gaseous PbCl⁻, triplet, anion of: lead monochloride by PBE0-D3(BJ)//ωB97X-D3(BJ) (remark: the singlet is spin-contaminated, so the true gap is probably about twice this) => triplet-to-singlet electronic energy change 0.24 eV
gaseous MoMeF3, name: trifluoro(methyl)molybdenum by PBE0-D3(BJ)//ωB97X-D3(BJ) (remark: the singlet is spin-contaminated, so the true gap is probably about twice this) => triplet-to-singlet electronic energy change 0.42 eV